* AlN(0001), with NH2 on three in four of the top Al atoms and NH3 on the rest, carrying the product of Ru(tmm)(CO)3 → Ru(tmm)(CO)2* + CO, reaction Ru(tmm)(CO)2* + H2 → Ru(tmm)(CO)(H2)* + CO, 1.00 nm² slab cell, gas phase at 10 Pa: transition-state theory on HSE06-D3(BJ)//r2SCAN+rVV10 (remark: not checked against measurements; the adsorbed and transition states count from slightly different forms of the surface; the polar slab has an unscreened field; the precursor's own reaction is doubtful; the reference surface relaxed to a lower form; with estimated vibrations) log10 of the rate constant of the reaction from the adsorbed state in s⁻¹ (250 °C) -8.8